| formula | symmetry | functional | heat of formation [eV atom⁻¹] |
|---|---|---|---|
| Fe(OH)3·H2O | Pc | r2SCAN+U+rVV10 | -1.2 |
| CsCrCl4 | #15 | DFT (PBE) | -1.5 |